MS2 run on HfS₂, ultrathin sheet, +3% biaxial strain in its plane finished: total energy per atom referenced to zero strain = 19.90 meV/atom, mean in-plane 2D stress (positive = tensile) = 2.712 N/m
PBEsol run on Cs2SnPbCl6 in P4/mmm, +2% biaxial strain in the (001) plane, other dimensions held finished: total energy per atom referenced to zero strain = 4.519 meV/atom, ⟨σ∥⟩ (tension positive) = 1.210 GPa
PBEsol run on orthorhombic Mg₆SnS₄Te₃ in Immm, +0.5% biaxial strain in the (001) plane finished: total energy per atom referenced to zero strain = 0.405 meV/atom, ⟨σ∥⟩ (tension positive) = 0.611 GPa
LDA run on zinc-blende CdTe, -0.75% biaxial strain in the (001) plane finished: total energy per atom referenced to zero strain = 0.527 meV/atom, ⟨σ∥⟩ (tension positive) = -0.337 GPa
PET-OMat-S (machine-learned potential) run on PtNiCu6 in P4/mmm, +4.5% biaxial strain in the (001) plane, other dimensions held finished: total energy per atom referenced to zero strain = 45.73 meV/atom, ⟨σ∥⟩ (tension positive) = 11.93 GPa
EAM (force field) run on rhombohedral Co₂CuAl₂ in R3̄m, -1.2% biaxial strain in the (0001) plane finished: total energy per atom referenced to zero strain = 1.896 meV/atom, ⟨σ∥⟩ (tension positive) = -2.030 GPa
PET-OMat-S (machine-learned potential) run on tetragonal HfNi₂Si₂ in I4/mmm, -1.6% biaxial strain in the (001) plane finished: total energy per atom referenced to zero strain = 3.931 meV/atom, ⟨σ∥⟩ (tension positive) = -3.053 GPa
MACE-MPA-0 (machine-learned potential) run on Ga2AlP3 in P3m1, -0.5% biaxial strain in the (11-20) plane finished: total energy per atom referenced to zero strain = 0.532 meV/atom, ⟨σ∥⟩ (tension positive) = -0.815 GPa
MACE-MPA-0 (machine-learned potential) run on orthorhombic Zr₃Ta₃Mo₂Si₄ in Amm2, +3.6% shear strain between [100] and [001] finished: total energy per atom referenced to zero strain = 7.476 meV/atom, tangential stress = 3.961 GPa
PBEsol run on baddeleyite-type HfO₂, +1.5% biaxial strain in the (001) plane, other dimensions held finished: total energy per atom referenced to zero strain = 8.181 meV/atom, ⟨σ∥⟩ (tension positive) = 7.910 GPa
PW91 run on orthorhombic ordered Si₀.₅Sn₀.₅ in Imm2, -1.2% biaxial strain in the (001) plane finished: total energy per atom referenced to zero strain = 2.521 meV/atom, ⟨σ∥⟩ (tension positive) = -1.216 GPa
PBE+D3(BJ) run on trigonal ordered MoS₀.₅SeTe₀.₅ in P3m1, +4.5% shear strain between [11-20] and [0001] finished: total energy per atom referenced to zero strain = 2.707 meV/atom, tangential stress = 0.893 GPa